r²SCAN+SOC gives ZrFe6Ge4 (R-3m) a magneto-crystalline anisotropy energy density K_MCA of -0.35 MJ/m³ and a magnetic anisotropy energy (MAE) of -0.054 meV per magnetic atom.

r²SCAN+SOC predicts that VPd9Sb2 (P4/mmm) has a magneto-crystalline anisotropy energy density K_MCA of 0.80 MJ/m³ and a magnetic anisotropy energy (MAE) of 0.94 meV per magnetic atom.

r²SCAN+SOC gives CrP2O6 (C2/c) a magneto-crystalline anisotropy energy density K_MCA of 0.012 MJ/m³ and a magnetic anisotropy energy (MAE) of 0.0079 meV per magnetic atom.

r²SCAN+SOC gives MoPt2-type CrNi2 a magneto-crystalline anisotropy energy density K_MCA of 0.055 MJ/m³ and a magnetic anisotropy energy (MAE) of 0.011 meV per magnetic atom.

r²SCAN+SOC gives MnPd5In2 (Fmmm) a magneto-crystalline anisotropy energy density K_MCA of 0.038 MJ/m³ and a magnetic anisotropy energy (MAE) of 0.031 meV per magnetic atom.

r²SCAN+SOC gives VCo3Ni4 (I4/mmm) a magneto-crystalline anisotropy energy density K_MCA of 0.064 MJ/m³ and a magnetic anisotropy energy (MAE) of 0.0044 meV per magnetic atom.

r²SCAN+SOC predicts that Mo2Mn3Si (R-3m) has a magneto-crystalline anisotropy energy density K_MCA of 0.40 MJ/m³ and a magnetic anisotropy energy (MAE) of 0.066 meV per magnetic atom.

r²SCAN+SOC predicts that Ti5CoNi4 (P4/mmm) has a magneto-crystalline anisotropy energy density K_MCA of -0.0057 MJ/m³ and a magnetic anisotropy energy (MAE) of -0.0048 meV per magnetic atom.

r²SCAN+SOC predicts that Ca2Fe6P5 (I4/mmm) has a magneto-crystalline anisotropy energy density K_MCA of 0.36 MJ/m³ and a magnetic anisotropy energy (MAE) of 0.074 meV per magnetic atom.

r²SCAN+SOC predicts that FeCo2AlC (P4/mmm) has a magneto-crystalline anisotropy energy density K_MCA of 0.33 MJ/m³ and a magnetic anisotropy energy (MAE) of 0.036 meV per magnetic atom.

r²SCAN+SOC gives FeCo3Ga2 (P-3m1) a magneto-crystalline anisotropy energy density K_MCA of -0.17 MJ/m³ and a magnetic anisotropy energy (MAE) of -0.018 meV per magnetic atom.

r²SCAN+SOC predicts that Fe14RuIr (Cmmm) has a magneto-crystalline anisotropy energy density K_MCA of 0.61 MJ/m³, a magnetic anisotropy energy (MAE) of 0.053 meV per magnetic atom, a μ₀H_a of 0.64 T, a dimensionless magnetic hardness (κ) of 0.37 and an upper limit of the energy product of 885 kJ/m³.

r²SCAN+SOC predicts that MgFe4Rh5 (P4/mmm) has a magneto-crystalline anisotropy energy density K_MCA of -0.36 MJ/m³ and a magnetic anisotropy energy (MAE) of -0.076 meV per magnetic atom.

r²SCAN+SOC predicts that Ba2ZrVS6 (Fm-3m) has a magneto-crystalline anisotropy energy density K_MCA of -0.048 MJ/m³ and a magnetic anisotropy energy (MAE) of -0.070 meV per magnetic atom.

r²SCAN+SOC gives FeCo8 (I4/mmm) a magneto-crystalline anisotropy energy density K_MCA of 0.051 MJ/m³ and a magnetic anisotropy energy (MAE) of 0.0035 meV per magnetic atom.

r²SCAN+SOC gives LaFeIn2 (Cmcm) a magneto-crystalline anisotropy energy density K_MCA of 0.70 MJ/m³ and a magnetic anisotropy energy (MAE) of 0.42 meV per magnetic atom.